We ran HSE06-D3(BJ)//r²SCAN+rVV10 with a ωB97M-V cluster correction on the etch step (*O)2SiF2 + HF(g) + NH3(g) → (*O)SiF3 + *OH + NH3(g) (HF breaking the Si-O back bond, with NH3 as the proton's relay; once the site has reacted with 1 HF) on non-crystalline SiO2 with free OH at an areal density of 1.4 nm⁻² (at the Si that starts bonded to F at 1.58, F at 1.58, O at 1.59 and O at 1.61 Å, whose 1.59 Å bond breaks, 1.45 nm² cell) (remark: not checked against measurements; one patch of a glass that a learned potential made; one site of one small amorphous model; the surface is metastable, as it has a lower form) and found that its ΔE_ads of the co-adsorbed reactant pair (negative if favorable) is -1.20 eV.